DFT results

[transition-state theory on RPBE with r²SCAN+rVV10's prefactor] one Mg adatom at the triangular-microfaceted B step of the Ag(111) surface (remark: the same calculation in r2SCAN+rVV10 missed its lab check on barriers): rate per path of hopping along the step's foot (25 °C) = 2.7e+09 s⁻¹, rate per path of hopping along the step's foot (100 °C) = 1.1e+10 s⁻¹, rate per path of hopping along the step's foot (250 °C) = 5.1e+10 s⁻¹, rate per path of hopping along the step's foot (400 °C) = 1.2e+11 s⁻¹
[transition-state theory on r²SCAN+rVV10 with PBEsol's prefactor] single adatom of Nb at a step of type A (square microfacet) on Pt(111) (remark: this method missed its lab check on barriers; the adatom is metastable, as it's lower once it enters or rearranges the surface; the program warned about an electronic state; the slab's magnetism may be an artefact): rate per path of hopping along the step's foot (25 °C) = 0.00019 s⁻¹, rate per path of hopping along the step's foot (100 °C) = 0.38 s⁻¹, rate per path of hopping along the step's foot (250 °C) = 2200 s⁻¹, rate per path of hopping along the step's foot (400 °C) = 260000 s⁻¹